First-principles data

Calculations on Ba₃ScRhO₆ (space group R-3c, No. 167) with r²SCAN yield an O 2p orbital occupancy per atom of 5.1 and an occupied O 2p band center relative to the valence band maximum of -2.86 eV.
With r²SCAN, we obtain for Ag₆IrF₁₂ (space group R-3, No. 148) a saturation magnetisation μ_0M_s of 0.12 T and a Fermi-level spin polarization of -100 %.
With r2SCAN+U, we obtain for CaNiPt₃O₈ (space group R-3m, No. 166) a shear modulus of 47.0 GPa, an E of 119 GPa, a Poisson's ratio (μ) of 0.27, a ρ of 7.54 g/cc, a bulk modulus B of 70.9 GPa and a universal anisotropy index A^U of 2.3.
With r2SCAN+U, we obtain for ordered Ga₀.₅Al₀.₅VO₃ (space group R3, No. 146) an effective density of states in the valence band at room temperature of 3.9e+20 cm^-3, a splitting between the top valence band and the next same-spin band of 0.00 eV and a separation of the valence-band edges of the two spin channels of 2.40 eV.
Calculations on CaNiSc₄O₈ (space group R3m, No. 160) with r2SCAN+U yield an electron density-of-states effective mass of 2.4 m0, an effective DOS N_c (T = 300 K) of 9.6e+19 cm^-3, an energy difference from the first conduction band to the next with the same spin of 0.00 eV, a hole effective mass m_p* of 18 m0, a valence-band density-of-states effective mass of 23 m0 and an effective density of states in the valence band at room temperature of 2.7e+21 cm^-3.
Calculations on SrIn₂PaCl₈ (space group Pmmm, No. 47) with r2SCAN+rVV10 yield a m*_h,a of 15 m0.
With r²SCAN, we obtain for Na3US4 (space group P2/c) a largest sphere-integrated spin magnetisation of 1.19 Bohr magnetons.
With r²SCAN, we obtain for Y2Pd5Ge3 (space group Cmc21) a Ge 4p orbital occupancy per atom of 2.9 and a germanium 4p band centre (filled states only, Fermi level at zero) of -3.39 eV.
With r²SCAN, we obtain for VNi2Ir2 (space group C2/m) a λ at the reflectance dip of 660 nm and a reflectance at the dip minimum of 65 %.
Calculations on RuPdAl₂ (space group P4/mmm, No. 123) with r²SCAN yield an elastic stiffness constant C11 of 327 GPa, an elastic stiffness constant C12 of 146 GPa, an elastic stiffness constant C13 of 118 GPa, an elastic stiffness constant C33 of 336 GPa, an elastic stiffness constant C44 of 101 GPa and an elastic stiffness constant C66 of 125 GPa.
With r2SCAN+rVV10, we obtain for GeSbS (space group Pnna, No. 52) a calculated min. direct gap (incl. SOC) of 1.70 eV.
Calculations on CeZn₃ (space group Cmcm, No. 63) with r²SCAN yield a magnetic moment per atom of 0.0 μ_B/atom.